MnPC (Pmm2), on the lattice of RePC by revTPSS -> electronic density of states near the Fermi level (within about 0.2 eV) 0.330 states/eV per atom, spin polarization near the Fermi level -38.63 %, maximum local spin moment 3.531 μB
NbWS2Te2 (P3m1, trigonal), uniaxial strain ε = +1.6% along [1-100] by PBE+D3(BJ) -> electronic density of states near the Fermi level (within about 0.2 eV) 0.638 states/eV per atom, energy relative to the unstrained structure 2.277 meV atom⁻¹, longitudinal stress in uniaxial tension (+) or compression (−) 2.284 GPa
Au by PBE -> electronic density of states near the Fermi level (within about 0.2 eV) 0.292 states/eV per atom, Fermi velocity averaged over the Fermi surface 13.23 10⁵ m/s, isotropically averaged Drude plasma energy 8.752 eV, ρ0λ averaged over transport directions 8.642 10⁻¹⁶ Ω m²; vs experiment: plasma energy 9.01 eV (unscreened Drude value)
hcp Cu by LDA -> electronic density of states near the Fermi level (within about 0.2 eV) 0.314 states/eV per atom, Fermi velocity averaged over the Fermi surface 9.802 10⁵ m/s
TeMoSe6 (P4/mmm) by r²SCAN+rVV10 -> electronic density of states near the Fermi level (within about 0.2 eV) 0.678 states/eV per atom
Ag2Cu2Al (R3m, rhombohedral), uniaxial strain ε = +2.4% along [0001] by PBEsol (remark: doubtful: the k-mesh, or the interpolation on it, may be too coarse) -> electronic density of states near the Fermi level (within about 0.2 eV) 0.288 states/eV per atom
ZnN2 (I4/mmm, tetragonal) by rev-vdW-DF2 -> electronic density of states near the Fermi level (within about 0.2 eV) 0.552 states/eV per atom, Fermi velocity averaged over the Fermi surface 5.570 10⁵ m/s
RuSe2 (P42/mnm, tetragonal) by PBEsol -> electronic density of states near the Fermi level (within about 0.2 eV) 0.457 states/eV per atom, isotropically averaged Drude plasma energy 2.730 eV, unscreened plasma energy in the basal plane 2.899 eV, intraband plasma energy for polarisation parallel to the c axis 2.353 eV, ρ0λ averaged over transport directions 26.13 10⁻¹⁶ Ω m², basal-plane ρλ 23.85 10⁻¹⁶ Ω m²
NdRuO3 (Pm-3m), on the lattice of NdCoO3 by PBE -> electronic density of states near the Fermi level (within about 0.2 eV) 1.566 states/eV per atom, spin polarization near the Fermi level 69.35 %, maximum local spin moment 3.119 μB
TiMoN2 (P63/mmc, hexagonal), -3% biaxial strain in (0001), no Poisson relaxation by PBE -> electronic density of states near the Fermi level (within about 0.2 eV) 0.574 states/eV per atom, energy relative to the unstrained structure 42.87 meV atom⁻¹, average in-plane stress (tensile positive) -24.81 GPa
PbHgSe2 (P-6m2) by rVV10 -> electronic density of states near the Fermi level (within about 0.2 eV) 0.222 states/eV per atom
TiIrCo2Si4 (Pm, monoclinic) by PBE -> electronic density of states near the Fermi level (within about 0.2 eV) 0.708 states/eV per atom